DFT results

Crystal; Space group; Case; Theory; Remark; ΔEB(Al 2p) relative to the perfect crystal [eV]; Al 2p initial-state CLS vs. defect-free bulk [eV]; Final-state relaxation contribution to the Al 2p BE shift from the perfect-lattice value [eV]
α-Al2O3; R-3c; vacancy of Al next to a vacancy of O, charge -1, atom: Al with 6 O at 1.83 to 1.98 Å, 2.4 Å from the defect; r2SCAN ΔSCF; such values missed their lab check, which had only other elements; -1.14; -1.18; 0.04